DFT results

compound & system & theory & average Si–As bond length (4 bonds of the defect Si, 64-site supercell, single k-point) [Å] \\
\hline
ZB GaAs & Si substituting for Ga next to the Ga vacancy, q = -2, point group Cs & RPBE at r2SCAN's lattice & 2.399 \\